Simulation summary

Within DFT (PBEsol), Ba₄Mo₂S₅O₃ (space group C2/m) is found to have a density of states within about 0.4 eV of the Fermi level of 0.438 states/eV per atom, a shear modulus (Hill average) of 41.93 GPa, a Young's modulus (Hill average) of 107.7 GPa, a highest zone-centre vibration of the computed cell of 483.6 cm⁻¹, a Poisson's ratio (Hill average) of 0.284 and a longitudinal speed of sound in a polycrystal of 5.005 km/s.
Zr substituting for Al in B2 CoAl (space group Pm-3m) (1 in 16) was studied in r2SCAN+SOC, where its density of states within about 0.4 eV of the Fermi level equals 0.513 states/eV per atom.
Within r2SCAN+SOC, As_Pt in A15 Mo₃Pt (space group Pm3̄n) (1 in 8) is found to have a density of states within about 0.4 eV of the Fermi level of 0.869 states/eV per atom.
Within DFT (r2SCAN), TiMo₂W₃PtAl (space group P1) is found to have a density of states within about 0.4 eV of the Fermi level of 0.854 states/eV per atom, a shear modulus (Hill average) of 110.2 GPa, a Young's modulus (Hill average) of 288.6 GPa, an energy of mixing from TiMo5PtAl and TiW5PtAl in the Pmm2 structure of 3.003 meV/atom, a Poisson's ratio (Hill average) of 0.310 and a longitudinal speed of sound in a polycrystal of 5.425 km/s.
Ge_In in Au₂In (space group Cmc2₁) (1 in 12) was studied in DFT (LDA), where its density of states within about 0.4 eV of the Fermi level equals 0.266 states/eV per atom.
Sc₃Pd₇ (space group P1̄) was studied in hybrid DFT (HSE06), where its density of states within about 0.4 eV of the Fermi level equals 0.258 states/eV per atom.
Y_Ba in BaMg₂Si₂ (space group I4/mmm) (1 in 5) was studied in OFR2, where its density of states within about 0.4 eV of the Fermi level equals 0.356 states/eV per atom.
Pb_In in InBiO₂ (space group R3̄m) (1 in 7) was studied in HSE03, where its density of states within about 0.4 eV of the Fermi level equals 0.109 states/eV per atom.
Neutral Si_Ge (next to 2 Ge and 2 Sn) in Sn₅Ge₅Si₂ (space group Cm) (36-atom cell) was studied in DFT (r2SCAN), where its density of states within about 0.4 eV of the Fermi level equals 0.063 states/eV per atom.
Ti₂MnSe₃S₃ (space group Cm) was studied in TASK, where its density of states within about 0.4 eV of the Fermi level equals 0.185 states/eV per atom, its spin polarisation near the Fermi level equals 70.12 % and its largest spin moment on one atom equals 3.578 μB.
Ba₃Pt₇B₂ (space group C2/m) was studied in HSE12, where its density of states within about 0.4 eV of the Fermi level equals 0.193 states/eV per atom.
Within DFT (PBEsol), neutral V_Nb (site 3 of 7) in Nb₁₃W₃ (space group Amm2) (32-atom cell) is found to have a density of states within about 0.4 eV of the Fermi level of 1.109 states/eV per atom.
Within r2SCAN+SOC, neutral Arᵢ in La₃Ru₂ (space group R3̄c) (30-atom cell) (remark: doubtful: the cells may differ in a second way, such as a distortion that only some of them made, so their differences needn't come from the stated change) is found to have a density of states within about 0.4 eV of the Fermi level of 0.562 states/eV per atom.
Co_Ni (site 4 of 5) in WNi₁₂Zn₃ (space group P4/mmm) (8.33% Co) was studied in PBEsol+SOC, where its density of states within about 0.4 eV of the Fermi level equals 1.085 states/eV per atom, its net spin moment of the cell equals 3.305 μB, its largest spin moment on one atom equals 0.518 μB and its largest orbital moment on one atom, in size equals 0.037 μB.
Pb substituting for As (site 1 of 3) in Y2IrNi3As4 (space group P-4m2) (1 in 16) was studied in LAK, where its density of states within about 0.4 eV of the Fermi level equals 0.487 states/eV per atom.
In_Ga (site 1 of 3) in Sr₂Au₃Ga₄Sb (space group C222) (1 in 12) was studied in hybrid DFT (HSE06), where its density of states within about 0.4 eV of the Fermi level equals 0.327 states/eV per atom.
Within r2SCAN+rVV10, Lu_Y (site 2 of 2) in SrY₄Se₅ (space group R3̄m) (25% Lu) is found to have a density of states within about 0.4 eV of the Fermi level of 0.392 states/eV per atom.
Ca₂RhAl₃ (space group P6₃/mmc) was studied in hybrid DFT (HSE06), where its density of states within about 0.4 eV of the Fermi level equals 0.400 states/eV per atom.
Within DFT (r2SCAN), neutral V_Ir (site 1 of 4) in W₂Ir₉Pt (space group P4/mmm) (48-atom cell) is found to have a density of states within about 0.4 eV of the Fermi level of 0.639 states/eV per atom.
Sc2HfTiIr3 (space group Cm) was studied in DFT (PBEsol), where its density of states within about 0.4 eV of the Fermi level equals 0.460 states/eV per atom and its energy of mixing from Sc2Hf2Ir3 and Sc2Ti2Ir3 in the R-3m structure equals 15.48 meV/atom.
In4Ga3BSb8 (space group P3m1) was studied in DFT (r2SCAN), where its density of states within about 0.4 eV of the Fermi level equals 0.067 states/eV per atom and its energy of mixing from InBSb2 and InGaSb2 in the P3m1 structure equals -1.407 meV/atom.
Within DFT (PBEsol), neutral V_Ni in RhNiAuIn (space group F4̄3m) (32-atom cell) is found to have a density of states within about 0.4 eV of the Fermi level of 0.649 states/eV per atom.
Within hybrid DFT (HSE06), GdPd₂SiGe (space group Cmcm) is found to have a density of states within about 0.4 eV of the Fermi level of 0.370 states/eV per atom, a spin polarisation near the Fermi level of -5.70 %, a largest spin moment on one atom of 7.122 μB and an energy of mixing from GdPd2Si2 and GdPd2Ge2 in the I4/mmm structure of -4.046 meV/atom.
Within DFT (r2SCAN), ditantalum silicide (space group I4/mcm) is found to have a density of states within about 0.4 eV of the Fermi level of 0.537 states/eV per atom.